First-principles data

At the optB88-vdW//r2SCAN+rVV10 level, ethanethiol adsorbed on bare Ru(0001) (1.01 nm² cell) (remark: not checked against measurements) shows a non-dissociative adsorption energy (negative if bound) of -1.60 eV.
According to rev-vdW-DF2//r2SCAN+rVV10, MoO2Cl2 adsorbed on a full inhibitor layer of 3-hexyne (bound by hexyne → C6H9* + ½ H2; 2.8 per nm²) on bare TiN(100) surface (1.78 nm² cell) (remark: not checked against measurements; its electronic state is in doubt) has a non-dissociative adsorption energy (negative if bound) of -2.80 eV.
At the rev-vdW-DF2//r2SCAN+rVV10 level, (cyclopentadienyl)trimethoxohafnium adsorbed on amorphous Si3N4 surface with 4.3 NH2 nm⁻² and 4.3 NH nm⁻² (1.16 nm² cell) (remark: not checked against measurements; one patch of a glass that a learned potential made; the slab has a lower form) shows a non-dissociative adsorption energy (negative if bound) of -1.03 eV.
According to rev-vdW-DF2//r2SCAN+rVV10, NH3 adsorbed on a full inhibitor layer of (dimethylamino)trimethylsilane (bound by SiMe3(NMe2) + H* → SiC3H9* + C2H7N; 2.8 per nm²) on a-SiO2 (4.1 OH/nm²) (1.45 nm² cell) (remark: r2SCAN+rVV10 missed its lab check on layers' densities and losses; one patch of a glass that a learned potential made; the slab has a lower form) has a non-dissociative adsorption energy (negative if bound) of -0.29 eV.
At the rev-vdW-DF2//r2SCAN+rVV10 level, H2 adsorbed on a full inhibitor layer of butanal (bound by butanal + H* → C4H9O*; 3.0 per nm²) on hydroxylated monoclinic ZrO2(-111) with 4.5 bridging OH nm⁻² (1.33 nm² cell) (remark: r2SCAN+rVV10 missed its lab check on layers' densities and losses; the reference surface relaxed to a lower form) shows a non-dissociative adsorption energy (negative if bound) of -0.10 eV.
At the rev-vdW-DF2//r2SCAN+rVV10 level, MoO2Cl2 adsorbed on a full inhibitor layer of butanal (bound by butanal → C4H7O* + ½ H2; 5.9 per nm²) on Mo (110), bare (1.54 nm² cell) (remark: not checked against measurements; it binds more strongly between the inhibitors; the adsorbed precursor is ionized, so this holds only at about one per cell) shows a non-dissociative adsorption energy (negative if bound) of -0.62 eV.
At the rev-vdW-DF2//r2SCAN+rVV10 level, (cyclopentadienyl)tris(dimethylamido)hafnium adsorbed on a full inhibitor layer of butanethiol (bound by BuSH → C4H9S* + ½ H2; 6.1 per nm²) on bare Cu(111) (1.48 nm² cell) (remark: not checked against measurements) shows a non-dissociative adsorption energy (negative if bound) of -0.46 eV.
At the rev-vdW-DF2//r2SCAN+rVV10 level, (cyclopentadienyl)trimethoxohafnium adsorbed on a full inhibitor layer of acetic acid (bound by AcOH → C2H3O2* + ½ H2; 7.4 per nm²) on W (110), bare (1.48 nm² cell) (remark: not checked against measurements) shows a non-dissociative adsorption energy (negative if bound) of -0.47 eV.
At the optB88-vdW//r2SCAN+rVV10 level, bis(ethylcyclopentadienyl)ruthenium adsorbed on a full inhibitor layer of butylphosphonic acid (bound by BuPO3H2 + OH* → PC4H10O3* + H2O; 5.4 per nm²) on amorphous Al2O3 with 7.2 OH per nm² (1.11 nm² cell) (remark: not checked against measurements; one patch of a glass that a learned potential made; the reference layer relaxed to a lower form; the slab has a lower form) shows a non-dissociative adsorption energy (negative if bound) of -0.99 eV.
According to r2SCAN+rVV10, dimethylbis(methylcyclopentadienyl)hafnium adsorbed on a full inhibitor layer of butanethiol (bound by BuSH + OH* → C4H9S* + H2O; 3.3 per nm²), less one molecule per cell, on amorphous HfO2 with 6.7 OH per nm² (1.19 nm² cell) (remark: not checked against measurements; one patch of a glass that a learned potential made) has a non-dissociative adsorption energy (negative if bound) of -0.87 eV.
According to HSE06-D3(BJ)//r2SCAN+rVV10, H2O adsorbed on a full inhibitor layer of (dimethylamino)trimethylsilane (bound by SiMe3(NMe2) + H* → SiC3H9* + C2H7N; 3.4 per nm²) on a-TiO2 (4.1 OH/nm²) (1.46 nm² cell) (remark: r2SCAN+rVV10 missed its lab check on layers' densities and losses; one patch of a glass that a learned potential made) has a non-dissociative adsorption energy (negative if bound) of -0.39 eV.
At the rev-vdW-DF2//r2SCAN+rVV10 level, Ge2H6 adsorbed on adsorbate-free Si0.5Ge0.5(100) with p(2×2) dimer buckling (1.22 nm² cell) (remark: not checked against measurements; one random arrangement of the alloy) shows a non-dissociative adsorption energy (negative if bound) of -0.59 eV.
At the r2SCAN+rVV10 level, BCl3 adsorbed on Ge(100)-(2×1):H with one H per dimer atom (1.28 nm² cell) (remark: not checked against measurements) shows a non-dissociative adsorption energy (negative if bound) of -0.29 eV.
At the r2SCAN+rVV10 level, (ethylcyclopentadienyl)(pyrrolyl)ruthenium adsorbed on OH-covered Cu2O(100) (5.6 bridging OH per nm²), a model for native Cu oxide (1.43 nm² cell) (remark: not checked against measurements) shows a non-dissociative adsorption energy (negative if bound) of -1.17 eV.
According to optB88-vdW//r2SCAN+rVV10, acetic acid adsorbed on amorphous MoO3 with 4.1 OH/nm² (model of the native oxide on Mo) (1.46 nm² cell) (remark: not checked against measurements; one patch of a glass that a learned potential made) has a non-dissociative adsorption energy (negative if bound) of -1.15 eV.
According to HSE06-D3(BJ)//r2SCAN+rVV10, acetylacetone (enol) adsorbed on Si(100)-(2×1):H with one H per dimer atom (1.18 nm² cell) (remark: not checked against measurements) has a non-dissociative adsorption energy (negative if bound) of -0.43 eV.